Computed values

Calculations on a (121)-oriented surface of YB$_2$C in #55 with r2SCAN yield a work function of 3.07 eV. With r2SCAN, we obtain for CaAl$_2$C$_2$ in #164 a calculated least direct gap of 2.22 eV. With r²SCANh, we obtain for Ni$_6$Mo$_2$Sb$_2$O$_{17}$ in #155 a calculated band gap of 3.71 eV. With r²SCAN+rVV10, we obtain for Y$_2$NiSiCl$_2$ in #156 (remark: the magnetic order is undecided) a largest atomic moment of 0.09 μB, a magnetisation of 0.05 T and a size of the spin polarisation at Fermi level of 51 %. Calculations on a (010)-oriented surface of LaAsN$_2$ in #14 with r2SCAN yield a surface energy of 0.44 J/m2. Calculations on Ga$_4$Al$_2$SbAs$_5$ in #156 with the study of doping limits (r²SCAN+rVV10, against HSE06's band edges) yield a p-type doping limit above the valence-band top of -1.21 eV and a n-type doping limit below the conduction-band bottom of -0.32 eV. With r2SCAN, we obtain for Gd8Ta7ReO32 in C2 a shear modulus of 74 GPa and a Young's modulus of 194 GPa. With r2SCAN, we obtain for ReB3 in R-3m a density of 10.02 g/cm³, an energy above competing phases of 227 meV/atom, a cohesive energy of 6.65 eV/atom and a states at Fermi level of 0.36 per eV per atom.